Simulation summary

Within r²SCAN+rVV10, a (010) slab of orthorhombic Cu2SiTe2Se in Cmc2_1, no. 36 is found to have a surface energy σ of 0.4 J m⁻². Within r²SCAN+rVV10, a (10-10) slab of hexagonal CdSe in P6_222, no. 180 is found to have a surface energy σ of 0.5 J m⁻².